Computed values

1. Mg<sub>2</sub>NiSi (11-20) surface (#194), 6.1 Å film: HISS work function φ 4.05 eV
2. In<sub>5</sub>P<sub>3</sub>As<sub>2</sub> (100) surface (#5), 18.8 Å film: EV93 E<sub>vac</sub> − E<sub>CBM</sub> 3.01 eV